First-principles data

compound	symmetry	case	method	remark	result
NbCl3Br	C2/m	-	DFT (LDA)	doubtful	calculated maximum gap around the Fermi energy 0.966 eV
Zr2CuZn6	-	(0001)-oriented film, about 11 Å thick, orientation given in the ordered crystal's axes, with mercury in place of the outermost zinc	r²SCAN-L	-	vacuum work function 4.41 eV
Au6AgIn2	P4_2/mnm	-	PET-OMAD-S (machine-learned potential)	-	enthalpy of formation -0.12 eV per atom
PtSbTe	P213	-	MS-PBEl	-	N(E) within ~0.4 eV of EF 0.460 states/eV per atom
SnAu2SbBi2	Cm	-	hybrid DFT (HSE06)	-	calculated E_gap 0.00 eV
CaMgAl(10-10) surface	P-62m	6.8 Å thick layer	SG4	doubtful	N(E) within ~0.2 eV of EF 0.851 states/eV per atom
Sr12Ag3Pt	R-3	-	DFT (r2SCAN)	-	volume per atom 46.4 Å3/atom
Zn2SeMoO7	P2_1	substitutional As impurity at the O site (As_O) (site 6 of 7), 1 out of 28	DFT (LDA)	-	total magnetization of the cell 1 μ_B; highest spin magnetic moment among all atomic sites 0.720 μ_B
Co2Pt2Ni3	C2/m	-	DFT (r2SCAN)	-	enthalpy of formation -0.10 eV per atom
scheelite scandium vanadate(001) surface	-	10.5 Å thick layer	r²SCAN+D3(BJ)	-	conduction band minimum below the vacuum level 5.33 eV
Pb6Se3STe2	C2	-	hybrid DFT (HSE06)	-	volume per atom 30.7 Å3/atom
CoGeO3	C2/c	neutral O vacancy (site 2 of 3), 40-atom cell	hybrid DFT (HSE06)	doubtful: the result may have an error that comes from the set-up or the analysis	mean outward NN displacement Δr around the defect -0.244 Å
Pt7Cu	Fm-3m	substitutional Hf impurity at the Cu site (Hf_Cu), 1 out of 4	vdW-DF3-opt2	doubtful	N(E) within ~0.4 eV of EF 1.085 states/eV per atom
InGa7N7As	Pm	neutral N-site vacancy (V_N) (site 5 of 7), supercell size: 32 atoms, reference: pure elements	hybrid DFT (HSE06)	doubtful: it includes the strain energy of another functional's geometry	formation enthalpy 3.49 eV
CsRbAg2HfSe4	P2	substitutional Sc impurity at the Hf site (Sc_Hf), 1 out of 4	hybrid DFT (HSE06)	doubtful: it includes the strain energy of another functional's geometry	substitution energy 1.01 eV
In5Sb3S3	Pmm2	-	DFT-PBEsol	-	volume per atom 32.7 Å3/atom
Ca5Mg	P-62m	neutral Ca-site vacancy (V_Ca) (next to 10 Ca and 2 Mg), 36-atom simulation cell	HSE12	-	N(E) within ~0.4 eV of EF 0.754 states/eV per atom
Hf4TiN5(110) surface	I4/m	5.0 Å thick layer	r²SCAN+D3(BJ)	-	γ_surf 2.70 J m-2
Be2Hf(11-20) surface	P6/mmm	15.1 Å thick layer	hybrid DFT (HSE06)	doubtful: it includes the strain energy of another functional's geometry	γ_surf 2.76 J m-2
Y4Rh3Pd	P4/mmm	neutral Pd-site vacancy (V_Pd), 32-atom simulation cell	r²SCAN+SOC	-	N(E) within ~0.4 eV of EF 0.498 states/eV per atom
V2FePt6(10-10) surface	P-62m	6.4 Å thick layer	hybrid DFT (HSE06)	not the ground state	net magnetization 0.96 μB per atom
TiCu4(100) surface	Pnma	8.9 Å thick layer	DFT (LDA)	-	N(E) within ~0.4 eV of EF 0.606 states/eV per atom
MgSnPAs	I2_12_12_1	substitutional In impurity at the Mg site (In_Mg), 1 out of 10	DFT (LDA)	doubtful: it includes the strain energy of another functional's geometry	substitution energy 1.37 eV
Mg3HfZr2N6	C2/m	-	DFT-PBEsol	-	static relative permittivity 45.7
AcFBrI	R3m	2D sheet, layer number N = 1	LDA (VWN)	-	harmonic mean of the directional hole effective masses 0.666 mₑ
Mg3Se2Te	Cc	-	MGGAC	-	calculated minimum vertical band gap 3.879 eV
MoIr5Al4	P4/mmm	neutral Ir-site vacancy (V_Ir) (site 3 of 3), 40-atom simulation cell	OFR2	-	N(E) within ~0.4 eV of EF 0.275 states/eV per atom
rhombohedral BFO	-	substitutional Ni impurity at the Fe site (Ni_Fe), 1 out of 6	DFT-PBEsol	-	calculated maximum gap around the Fermi energy 0.307 eV; calculated ε(lowest unoccupied) − ε(highest occupied) 0.000 eV
RbH2OF	Pnma	Br substituting for F, 1 in 8	DD-RSH-CAM	-	calculated maximum gap around the Fermi energy 9.423 eV; calculated ε(lowest unoccupied) − ε(highest occupied) 9.423 eV
Fe2Co2Ge(0001) surface	R-3m	12.4 Å thick layer	v2-sregTM	-	net magnetization 1.64 μB per atom
Zr4NS(110) surface	I4_1md	8.4 Å thick layer	DFT (r2SCAN)	-	N(E) within ~0.2 eV of EF 0.892 states/eV per atom
Ga2Al5Sb7	R3m	substitutional Pb impurity at the Al site (Pb_Al) (site 3 of 5), 6.67% Pb substitution	DFT (LDA)	doubtful	total magnetization of the cell 0.000 μ_B; highest spin magnetic moment among all atomic sites 0.000 μ_B